Simulation summary

hexagonal YbGa₂ in P6₃/mmc / DFT (r2SCAN) / vibrational free energy (50 K) 23 meV/atom / vibrational free energy (100 K) 17 meV/atom / vibrational free energy (200 K) -7 meV/atom / vibrational free energy (298 K) -43 meV/atom / vibrational free energy (600 K) -197 meV/atom / vibrational free energy (1000 K) -461 meV/atom